Simulation summary

[rev-vdW-DF2] Al(C₂H₅)₃F* → Al(C₂H₅)₂F* + C₂H₅* on Al-terminated γ-TiAl(110) (remark: this method missed its lab check): Ea from the adsorbed reactant = 0.66 eV
[HSE] monoclinic HfO₂ [P2₁/c, monoclinic], interstitial Cu atom (Cuᵢ), charge 0, spin 1/2, about C1 symmetry, nucleus: Hf with 7 O at 2.04 to 2.29 Å, 4.29 Å from the atom with the most spin (remark: hardly checked against measurements for such a metal; this charge is never the stable one; the orbital term is left out, and may be large; the isotropic part lacks core polarization): isotropic component of the ¹⁷⁷Hf hyperfine tensor = 42.1 MHz, ¹⁷⁷Hf dipolar HFC A_dip (A∥ = A_iso + 2A_dip) = 1.20 MHz
[r2SCAN+rVV10] H₂O₂ adsorbed on α-cristobalite SiO₂(101) with 4.9 × 10¹⁴ single silanols per cm², 0.61 intact molecules per nm²: Bader charge on the adsorbate (net, positive for electron loss) = 0.01 e, ΔE_vac on adsorption = -0.35 eV
[harmonic transition-state theory on RPBE//rev-vdW-DF2] Ru(C₂H₄)Cl₃* → RuCl₃* + C₂H₄* on Al-terminated RuAl(100) (remark: the program warned about an electronic state): log10(k1/s⁻¹), forward step, T = 200 °C = 0.3, log10(k1/s⁻¹), forward step, T = 300 °C = 2.8, log10(k1/s⁻¹), forward step, T = 400 °C = 4.5
[r2SCAN+rVV10] SiMe3Cl adsorbed on Si(111), with one CH3 on each top Si atom, 0.87 intact molecules per nm² (remark: not checked against measurements): Ead (negative values indicate attraction to the surface) = -0.30 eV
[r2SCAN ΔSCF on r2SCAN+rVV10 geometries] uncovered (111) face of rhodium, surface Rh atom (bonded to H and 9 Rh; 0.1 Å above the adsorbate-free surface's top heavy atom) beside intact adsorbed SiMe3(NHSiMe3), surface coverage 1.01 nm⁻² (remark: its lab check passed, but had no case like this; at best metastable, as a reacted form is lower): binding energy of the Rh 3d5/2 photoemission line (zero at the Fermi level, calibrated using one measured line) = 306.88 eV, Rh 3d5/2 relative binding energy (substrate line set to zero) = -0.34 eV, initial-state contribution to the substrate-referenced rhodium 3d5/2 binding-energy shift = -0.41 eV, final-state component of the Rh 3d5/2 CLS (referenced to the substrate line) = 0.07 eV
[DFT-LDA] AlN (wurtzite), Mg content 25% and Ta content 12.5% of cation sites, (0001) thin film under -2% biaxial strain, one quasirandom Al₃₀Mg₁₂Ta₆N₄₈ supercell (remark: the same calculation in r2SCAN+rVV10 missed its lab check): ε∞ (E ⊥ c) = 5.12, εzz^∞ (z ∥ c) = 5.55
[r²SCAN] Ge3≡Ge• dangling bond near the GeO₂/Ge(001) interface, 0.9 Å into the Ge from interface 1, total charge +1, reaction: Ge-H + H on an anion → bare Ge + H2 (remark: one path at one site in one model; the end is hardly a minimum; a lower spin state wasn't relaxed; not checked against measurements): EFS relative to isolated DB⁰ + H₂(g) + h⁺ at the Ge VBM = 0.55 eV
[r2SCAN+rVV10//rev-vdW-DF2] H₂O* + F* → HF* + OH* on Mo(110) (10.7 F/nm² precoverage), surface cell area 1.12 nm² (remark: the same calculation in rev-vdW-DF2 missed its lab check on clean surfaces' barriers; the layer has a lower arrangement that the search missed; the layer rearranges into a higher form than its reference, and a lower one may exist): difference in gas-referenced transition-state energy between the covered and clean surfaces (covered − clean) = 0.18 eV
[ωB97M-V/SMD//B3LYP-D4] the aqueous cleavage of the Si-O bond of Si(OH)3-OSiH3 (a cluster model of SiO2) by water (helped by HF), 3 further explicit waters, etchant at 1 mol/L, an alternative to the lowest path found, associative path (remark: this method missed its lab check): Gibbs energy of activation at 25 °C taken as the largest increase from the reactants or any preceding minimum = 87.9 kJ/mol
[HSE] beta-Si₃N₄, N vacancy (V_N), at the N site with 3 Si neighbors (average distance 1.73 Å), spin moment 1 μB in the +2 charge state and 0 μB in the +1 charge state (remark: one charge is never the lowest (negative U); from an extrapolated curve; such barriers missed their lab check, and real ones can be far lower): Marcus activation energy for hole capture by the defect in charge state +1 = 0.33 eV
[r2SCAN+rVV10] MoCl₅ adsorbed on the fluorinated α-Al₂O₃(0001) surface with a bridging F density of 15.3 nm⁻², 0.73 intact molecules per nm² (remark: not checked against measurements): Ead (negative values indicate attraction to the surface) = -0.42 eV
[r²SCAN] In-Ga-Zn oxide (amorphous, 5:1:3 metal atomic ratio), O atom (bonded to 3 In and 1 Zn; 2.98 Å from the defect) at interstitial H (charge +1; as a hydroxyl; nearest metals In at 2.5 Å, In at 2.6 Å, In at 2.7 Å, In at 2.7 Å and In at 3.0 Å) (remark: such values missed their lab check; a learned potential made the glass): ¹⁷O C_Q = -2.34 MHz, EFG tensor asymmetry = 0.66
[rev-vdW-DF2] CH₃NH₂* dissociation into CH₃* and NH₂* on the Al/Co-terminated CoAl(110) surface (remark: this method missed its lab check): Ea from the adsorbed reactant = 2.01 eV, ETS relative to the gas-phase reactant = 0.90 eV
[r²SCAN] polar orthorhombic (Pca21) ZrO₂ with Sr on 3.12% of the cation sites and compensating vacancies on 1.56% of the O sites, (001) film, +1% biaxial strain, Zr₃₁SrO₆₃ SQS cell, single domain, axis 1 = long axis, axis 3 ∥ P (fluorite reference) (remark: not checked against measurements): e33 piezoelectric coefficient = -1.72 C/m2, e31 piezoelectric coefficient = -2.44 C/m2, e32 piezoelectric coefficient = -2.09 C/m2, e15 piezoelectric coefficient = -0.46 C/m2, e24 piezoelectric coefficient = 0.57 C/m2
[scalar-relativistic r2SCAN] an isolated pair of neutral Cs and Pb atoms, lowest electronic state found, head-on collision, by centre-of-mass energy (remark: not checked against measurements): distance of closest approach r0 at E = 300 eV = 1.063 Å, distance of closest approach r0 at E = 1000 eV = 0.795 Å, distance of closest approach r0 at E = 3000 eV = 0.581 Å
[LAK on r2SCAN geometries] a-InGaZnO₄ model prepared by cooling at 270 K/ps, Ga atom (bonded to 4 O; 3.42 Å from the defect) at interstitial H (charge +1; as a hydroxyl; nearest metals Zn at 2.6 Å, In at 2.6 Å, In at 2.7 Å, Ga at 3.4 Å and Ga at 3.4 Å) (remark: such values missed their lab check; a learned potential made the glass): gallium-71 quadrupolar coupling C_Q = -19.7 MHz
[rev-vdW-DF2] dissociation of adsorbed Ir(CF₃C(O)CC(CF₃)O)(CO)₂ into adsorbed Ir(CO)₂ and adsorbed CF₃C(O)CC(CF₃)O on Ir(111) (remark: the barrier may be far too high, as the path may not begin at the reactant's lowest pose): d(Ir–C) at the transition state for the bond being cleaved = 2.72 Å, magnitude of the imaginary frequency at the transition state in the rigid-slab approximation = 77 cm-1, net Bader charge of the adsorbate at the transition state = -0.84 e, zero-point energy contribution to the forward activation barrier = -0.01 eV
[ωB97M-V/SMD//B3LYP-D4] the second intermediate in the aqueous cleavage of the Si-Ge bond of SiH2(GeH3)-GeH3 (a cluster model of SiGe) by water, 3 further explicit waters, in pure water, associative path; at this point: with the bond broken and a new group on the center: IAO atomic charge at the Si centre = 0.87 e, IAO charge q(Ge) of the leaving atom = -0.35 e, Wiberg index of the Si–O bond just formed = 0.72
[one-shot HSE06 on r2SCAN+rVV10 orbitals and geometries] slab model of the tetragonal ZrO₂ (101) surface (P42/nmc, free-standing, 5 cation layers), indices based on a 3.6 × 3.6 × 5.2 Å unit cell, 2×1 in-plane supercell, no adsorbates (remark: not checked against measurements; the k-mesh can miss a band edge): EA (bulk band edge, mean of both faces) = 2.50 eV
[r²SCAN] In-Ga-Zn oxide (amorphous, 1:3:6 metal atomic ratio), Ga atom (bonded to 4 O; 3.97 Å from the defect) at an O vacancy holding one H (charge -1; as H on metal; the missing O was bonded to 1 Ga and 3 Zn; nearest metals Ga at 1.7 Å, Zn at 2.0 Å, Zn at 2.7 Å, Zn at 3.1 Å and Zn at 3.2 Å) (remark: such values missed their lab check; a learned potential made the glass; it may ionize in a larger cell; metals trap two of the electrons, and in HSE06 such forms are almost never as stable as charge +1): gallium-71 quadrupolar coupling C_Q = 20.6 MHz, EFG tensor asymmetry = 0.43
[ωB97M-V//ωB97X-D3(BJ)] gas-phase dissociative electron attachment e⁻ + Sn(SMe)4 → Sn(SMe)3 + SMe⁻ (remark: not checked against measurements): Eth (thermochemical, 0 K) = 1.02 eV
[harmonic transition-state theory on r2SCAN+rVV10//rev-vdW-DF2] Ti(NH)Br₂(ads) → Ti(NH)Br(ads) + Br(ads) on TiN(100) with mixed N/Ti termination (remark: the same calculation in rev-vdW-DF2 missed its lab check on barriers): log10(k1/s⁻¹), forward step, T = 200 °C = 2.8, log10(k1/s⁻¹), forward step, T = 300 °C = 4.6, log10(k1/s⁻¹), forward step, T = 400 °C = 5.8, log10 of the reverse reaction rate per site in s⁻¹ at unit coverages and 300 °C = 10.9
[r2SCAN+rVV10] methylated silica glass (SiCOH) with three Si atoms per methyl group (simulation cell Si₃₀C₁₀O₅₅H₃₀), reaction Si-O + H2O → Si-OH + H-O of one molecule with one Si-O bond, single site chosen for a low-energy transition state: bond length 1.64 Å, Si under attack with 3 O and 1 C neighbors, departing O with 2 Si neighbors and a bond angle of 124° (remark: this method missed its lab check on reaction energies; the glass is a bond-switching model): ΔGr (T = 25 °C, pi = 1 bar for every gas) = 0.20 eV, ΔGr (T = 400 °C, pi = 1 bar for every gas) = 0.81 eV, ΔGr (T = 900 °C, pi = 1 bar for every gas) = 1.58 eV
[r²SCAN] a-In-Ga-O (In:Ga = 1:2) containing an H_i defect, charge -1, H coordinated to Ga at 1.55 Å, nearest-neighbour O of H at 2.35 Å (remark: a learned potential made the glass; this method's wavenumbers just missed their lab check): largest harmonic wavenumber of the hydrogen vibrations = 1991 cm-1, H Bader charge = -0.42 e
[r2SCAN-D4//ωB97X-D3(BJ)] vapor-phase elimination of atomic H from SiH₂ClI to give SiHClI (remark: not checked against measurements): bond dissociation energy at 0 K = 3.57 eV
[CCSD(T)//ωB97X-D3(BJ)] Br-atom loss on electron ionization of gaseous SiClBrI (products: SiClI⁺ + Br + 2 e⁻) (remark: not checked against measurements): Eth (thermochemical, 0 K) = 11.23 eV
[r2SCAN+rVV10//rev-vdW-DF2] CH₂CHC* → CHCHC* + H* on the Al-terminated θ-CuAl₂(001) surface (remark: not checked against measurements): ΔE of reaction with adsorbates at infinite separation = 0.73 eV
[HSE06 band edges on the r2SCAN+rVV10 line-up] a shorted capacitor of wurtzite GaN (0001) between Si-ended NiSi2(111) electrodes, 8 cation planes thick, fluorite-type NiSi2 strained to fit the film, abrupt single-domain model (remark: this method missed its lab check; carriers spilled into the film in r2SCAN+rVV10, so barriers and fields reflect a pinned band edge, not the interface; in GaN, electron barriers came out too high and hole barriers too low): electron barrier Φe at the interface with negative bound polarization charge = 0.17 eV, electron barrier height for polarization directed toward the interface = 1.32 eV, p-type SBH (polarization away from the interface) = 3.07 eV, p-type Schottky barrier with polarisation pointing towards the interface = 1.92 eV
[PBE0-D3(BJ)//ωB97X-D3(BJ)] intermediate of the gas-phase ligand exchange NiCp2 + AlH3 → NiHCp + AlH2Cp, triplet PES, product bonds already made and reactant bonds still in place (remark: not checked against measurements): enthalpy change from the free reactants at 298 K = -66.9 kJ/mol
[r2SCAN + Boltzmann transport with electron-phonon scattering] MgAg₂In [Fm3̄m, cubic] (remark: this method missed its lab check on Hall coefficients for a constant mean free path; the lattice has imaginary phonons at 295 K in one or more functionals): ordinary RH (295 K, B → 0) = 1.43 ×10⁻¹⁰ m³/C, phonon-limited Hall mobility μH at 295 K = 24 cm²/(V s)
[ωB97M-V//PBE0-D3(BJ)] the gas-phase reaction NbCl4I → NbCl4 + I (remark: not checked against measurements; unsure, as CCSD(T) disagrees): BDE_298 = 111.6 kJ/mol, reaction Gibbs free energy at 298 K and 1 bar = 70 kJ/mol, reaction Gibbs free energy at 500 K and 1 bar = 43 kJ/mol, reaction Gibbs free energy at 700 K and 1 bar = 15 kJ/mol